Simulation summary

ordered In0.5Ga0.5S0.25Se0.75, freestanding sheet, -0.75% biaxial strain in its plane by PET-OMat-S (machine-learned potential) => strain-induced change in total energy 0.871 meV atom⁻¹, mean normal membrane stress (tension positive) -0.576 N/m